Simulation summary

When Re substituting for Al in Ta2AlC MAX phase (P63/mmc) (1 in 8) is calculated with r2SCAN, the lattice constant a is 3.074 Å, the lattice constant c is 13.96 Å, the mean distance from the doped site to its 12 nearest neighbours is 2.957 Å and the change in volume per atom is -0.032 %.
We ran r2SCAN on an iridium atom occupying a platinum lattice site (IrPt) (next to 6 Al, 2 Ni and 4 Pt) in Al2NiPt3 (C2/m) (1 in 18) and found that its lattice constant a is 3.905 Å, its lattice constant b is 11.85 Å, its lattice constant c is 3.554 Å, its mean distance from the doped site to its 12 nearest neighbours is 2.684 Å and its change in volume per atom is -0.252 %.
We ran HSE06 on a strontium atom occupying a magnesium lattice site (SrMg) in huanzalaite (WMgO4) (1 in 4) and found that its lattice constant a is 4.842 Å, its lattice constant b is 5.804 Å, its lattice constant c is 5.034 Å, its mean distance from the doped site to its 6 nearest neighbours is 2.388 Å and its change in volume per atom is 7.821 %.
We ran r2SCAN on GaAlAsSb (P-4m2) and found that its lattice constant a is 4.191 Å and its lattice constant c is 11.79 Å.
When a slab model of the (010) surface of AlAg5La6 (about 8 Å thick ({110} on the underlying cubic axes)) is calculated with PBEsol, the lattice constant a is 5.269 Å, the lattice constant b is 7.578 Å, the mean distance to the nearest neighbour is 3.144 Å and the height between the outermost atoms is 5.245 Å.
We ran r2SCAN on a chlorine atom occupying an oxygen lattice site (ClO) (next to 2 Ru) in Ru2ZrBa3O9 (P63/mmc) (1 in 18) and found that its lattice constant a is 5.849 Å, its lattice constant c is 14.41 Å, its mean distance from the doped site to its 2 nearest neighbours is 2.367 Å and its change in volume per atom is 2.735 %.
We ran HSE06 on an antimony atom occupying a silicon lattice site (SbSi) in gamma-Y2Si2O7 (1 in 8) and found that its lattice constant a is 4.758 Å, its lattice constant b is 10.80 Å, its lattice constant c is 5.671 Å, its mean distance from the doped site to its 4 nearest neighbours is 1.934 Å and its change in volume per atom is 1.988 %.
When a sodium atom occupying a strontium lattice site (NaSr) (3-fold site) in Sr7H12Cl2 (P-6) (1 in 14) is calculated with r2SCAN, the lattice constant a is 9.903 Å, the lattice constant c is 3.949 Å, the mean distance from the doped site to its 3 nearest neighbours is 2.254 Å and the change in volume per atom is -0.916 %.
We ran r2SCAN on SnYMg14 (P-6m2) and found that its lattice constant a is 6.498 Å and its lattice constant c is 10.23 Å.
When BaCaZn (P4/nmm) is calculated with r2SCAN, the lattice constant a is 3.901 Å and the lattice constant c is 14.26 Å.
When AlGa4InN6 (P3) is calculated with r2SCAN, the lattice constant a is 5.601 Å, the lattice constant c is 5.235 Å, the density is 5.892 g/cm³, the mean distance to the nearest neighbour is 1.938 Å and the mean distance from N to its 4 nearest neighbours is 1.978 Å.
We ran r2SCAN on a manganese atom occupying a silicon lattice site (MnSi) in Cr3Si (Pm-3n) (1 in 8) and found that its lattice constant a is 4.487 Å, its mean distance from the doped site to its 12 nearest neighbours is 2.522 Å and its change in volume per atom is 0.489 %.